Calculated properties

* KIrS₂ (R3m, #160), (11-20) surface, 9.2 Å thick: r2SCAN+SOC ionisation energy 3.42 eV
* KAs (P2₁2₁2₁, #19), (0 0 1) surface, 11.5 Å thick: HSE06 ionisation energy 2.22 eV
* BaMnP₂Se₈ (P-3, #147), (10-10) surface, 10.5 Å thick: PBEsol ionisation energy 5.47 eV
* B-tantalum pentoxide (C2/c, #15), (0 0 1) surface, 10.7 Å thick: HSE06 ionisation energy 8.93 eV
* ordered In₀.₅Al₀.₅P₀.₅Sb₀.₅ (R3m, #160), (11-20) surface, 4.2 Å thick: r2SCAN+rVV10 ionisation energy 5.56 eV
* Tl₄InI₅ (Immm, #71), (0 1 0) surface, 13.7 Å thick: HSE06 ionisation energy 5.45 eV
* Sb2SeTe2 (P-1), sheet, 1 layer: HSE06+D3 ionisation energy 5.32 eV
* ordered Hg₀.₄Zn₀.₆Te (R3m, #160), (11-20) surface, 6.6 Å thick: r2SCAN ionisation energy 5.33 eV
* ZrTeS₄ (C2/m, #12), 2D sheet, 2 ML: rVV10 ionisation energy 6.18 eV
* AgInSTe (Cc, #9), (0 1 0) surface, 4.3 Å thick: r2SCAN ionisation energy 5.87 eV
* tin monosulfide (SnS) (Cmc2₁, #36), 2D sheet, 1 monolayer: HISS ionisation energy 5.37 eV [experiment: SnS (Pnma): ionisation energy 4.71 eV (single crystal, 300 K, XPS)]
* NiCuF₆ (R-3, #148), (11-20) surface, 4.9 Å thick: HSE06 ionisation energy 11.25 eV